Computed values

Calculations on Co$_{4}$As$_{3}$PS$_{4}$ [Cm, No. 8] with DFT (PBEsol) yield an energy of mixing ΔE$_{mix}$ (reference states: CoPS and CoAsS, both in space group Pmn21) of 7.070 meV/atom. With r2SCAN meta-GGA, we obtain for Co$_{2}$AsPS$_{2}$ [Pm, No. 6] an energy of mixing ΔE$_{mix}$ (reference states: CoPS and CoAsS, both in space group Pmn21) of 10.71 meV/atom.